Computed values

Compound	Space group	Functional	Remark	Computed band gap [eV]
LaPuCd2As2O2	P4mm	HSE06 hybrid DFT	-	1.55
Rb2KYBr6	P21/c	r²SCAN+rVV10	-	5.03
hexagonal neodymium hydroxide	-	HSE06 hybrid DFT	4f levels left out	5.41
CsVH2Br8	P-1	HSE06 hybrid DFT	-	1.34
cesium sodium hexacyanoferrate(III) (Cs2NaFe(CN)6)	P21/c	HSE06 hybrid DFT	-	3.07
alpha-iron(II) molybdate	C2/m	HSE06 hybrid DFT	-	1.93
Fr3Zn2F8	R-3m	r2SCAN meta-GGA	-	0.00
CsRb3W2S8	P-3m1	HSE06 hybrid DFT	-	2.88
ErPdP	Pnma	HSE06 hybrid DFT	4f levels left out	0.00
KFe2O4(O2)	P-1	HSE06 hybrid DFT	-	1.90
KCuFeS2	I-4m2	HSE06 hybrid DFT	-	2.19
BaGaBi	P3m1	HSE06 hybrid DFT	-	0.41
C7H14ClN10O6Pr	P-1	HSE06 hybrid DFT	4f levels left out	5.33
KRh(SO4)2	C2/m	r2SCAN meta-GGA	-	1.85
Ba4ScU3O12	C2/m	r²SCAN+U	-	0.95
CoO2	C2/m	HSE06 hybrid DFT	-	2.16